Calculated properties

Ga2In2N3As (P3m1) | r²SCAN+D4 | formation enthalpy -0.21 eV/atom
SrBa2PbTeSe3 (Pm) | GW (G0W0 from HSE06) | calculated direct gap E_g,dir 3.355 eV